H at the Σ19 (116) symmetric tilt grain boundary about [1-10] in bcc Mo, solute coverage of one atom per 0.61 nm² / r²SCAN (remark: not checked against measurements) / free-surface segregation energy from an interstitial site in bulk Mo (negative if bound) (solute at its most stable site on either fracture surface) -1.32 eV